DFT results

Q: What does PBEsol give for P(In) in rhombohedral Ga1 In1 O4 Zn1 [R3m, no. 160] (ordered cell, defect charge +2) (remark: its small supercell probably lowers the symmetry)?
A: The on-site force constant of P (softest direction) is 21.1 eV/Å², the on-site force constant of P (intermediate direction) is 24.5 eV/Å² and the on-site force constant of P (stiffest direction) is 24.7 eV/Å².

Q: What does r2SCAN give for P(As) in As1 In1 (charge-neutral) (remark: the host's gap nearly or wholly closes in this functional)?
A: The on-site force constant of P (in any direction) is 9.6 eV/Å².

Q: What does HSE06 give for P(As) in cubic BAs (charge-neutral)?
A: The on-site force constant of P (in any direction) is 21.8 eV/Å².

Q: What does PBEsol give for P(Si) in zincblende GeSi (ordered cell, defect charge +1)?
A: The on-site force constant of P (in any direction) is 11.0 eV/Å².

Task: estimate the PBEsol result for P(Al) in Al1 N1 (charge state +2).
Answer: on-site force constant of P (softest direction) 37.2 eV/Å², on-site force constant of P (intermediate direction) 38.7 eV/Å² and on-site force constant of P (stiffest direction) 38.7 eV/Å²

Q: What does r2SCAN give for P(Ge) in rutile GeO2 (charge state +1)?
A: The on-site force constant of P (softest direction) is 20.4 eV/Å², the on-site force constant of P (intermediate direction) is 30.3 eV/Å² and the on-site force constant of P (stiffest direction) is 38.5 eV/Å².

Task: estimate the r2SCAN result for c-BP.
Answer: on-site force constant of P (in any direction) 23.3 eV/Å²

Task: estimate the r2SCAN result for P on Zn's site in wurtzite ZnO [P63mc] (charge +3).
Answer: on-site force constant of P (softest direction) 52.8 eV/Å², on-site force constant of P (intermediate direction) 54.3 eV/Å² and on-site force constant of P (stiffest direction) 54.3 eV/Å²